Calculated properties

We ran rMS-RPBEl on a (100) film of LaIrAl3 (about 9 Å thick, with Ge for the outermost Al) (remark: doubtful) and found that its DOS near EF (about ±0.2 eV) is 0.626 states/eV per atom.

When neutral C in an interstitial position in Tc2P3 in C2/m (30-atom cell) is calculated with r2SCAN, the largest displacement of a host atom is 0.501 Å.

When PbCd4Te5 in Imm2 is calculated with HSE06, the volume is 38 A^3/atom.

We ran PBEsol+SOC on a RbMnSe2(100) slab in I-4m2 (5.9 Å film) and found that its workfunction is 3.6 eV.